First-principles data

DFT-r2SCAN gives AcO$_6$Ra$_3$Rh [R$\bar{3}$c, no. 167] a net spin moment of 0.00 μ_B/atom.
DFT-r2SCAN gives DyLaNi$_4$ [F$\bar{4}$3m, no. 216] (remark: 4f moments left out) a net spin moment of 0.00 μ_B/atom.
r2SCAN+rVV10 predicts that AuBaP [Cmcm, no. 63] has a net spin moment of 0.00 μ_B/atom.
DFT-r2SCAN gives NdNiIn2 [Cmcm, orthorhombic] (remark: 4f moments left out) a net spin moment of 0.00 μ_B/atom.
r2SCAN+rVV10 gives CsSrAl5Sn [P4/nmm] a net spin moment of 0.00 μ_B/atom.
r2SCAN+rVV10 predicts that CsCuS$_2$Zn [I$\bar{4}$m2, no. 119] has a net spin moment of 0.00 μ_B/atom.
DFT-r2SCAN gives La$_3$O$_5$PTh [P3m1, no. 156] a net spin moment of 0.00 μ_B/atom.
DFT-r2SCAN gives BaP$_2$Pd$_2$ [P4/mmm, no. 123] a net spin moment of 0.00 μ_B/atom.
DFT-r2SCAN predicts that LaPdP [P63/mmc] has a net spin moment of 0.00 μ_B/atom.
DFT-r2SCAN gives Sr2MgNi2 [P4/mbm] a net spin moment of 0.11 μ_B/atom.
DFT-r2SCAN gives K3GaO3 [C2/m] a net spin moment of 0.00 μ_B/atom.
DFT-r2SCAN gives α-Sr3(PO4)2 [R-3m] a net spin moment of 0.00 μ_B/atom.
vdW-DF-cx gives BrRhTe [R$\bar{3}$m, no. 166] a net spin moment of 0.00 μ_B/atom.
DFT-r2SCAN predicts that Nd2Rh2AuSi3 [Amm2, orthorhombic] (remark: 4f moments left out) has a net spin moment of 0.00 μ_B/atom.
DFT-r2SCAN gives AlAsGeO$_6$ [P312, no. 149] a net spin moment of 0.00 μ_B/atom.
r2SCAN+rVV10 predicts that Ca$_2$Cl$_6$Se$_3$Sr$_4$ [C2/m, no. 12] has a net spin moment of 0.00 μ_B/atom.
r2SCAN+rVV10 gives F$_2$Pb [Fm$\bar{3}$m, no. 225] a net spin moment of 0.00 μ_B/atom.
DFT-r2SCAN predicts that CuNbS$_2$ [P6$_3$mc, no. 186] has a net spin moment of 0.00 μ_B/atom.
DFT-r2SCAN predicts that GaNaO$_2$ [R$\bar{3}$m, no. 166] has a net spin moment of 0.00 μ_B/atom.
DFT-r2SCAN predicts that NiPPr [P6$_3$/mmc, no. 194] (remark: 4f moments left out) has a net spin moment of 0.00 μ_B/atom.
r2SCAN+rVV10 gives Cl$_9$Rb$_3$Sb$_2$ [P$\bar{3}$m1, no. 164] a net spin moment of 0.00 μ_B/atom.
DFT-r2SCAN gives Ca$_2$HgN$_4$Th$_3$ [R$\bar{3}$m, no. 166] a net spin moment of 0.00 μ_B/atom.
r2SCAN+rVV10 predicts that Sr4N2ICl [R-3m] has a net spin moment of 0.00 μ_B/atom.
DFT-r2SCAN predicts that perovskite CaCsH$_3$ [Pm$\bar{3}$m, no. 221] has a net spin moment of 0.00 μ_B/atom.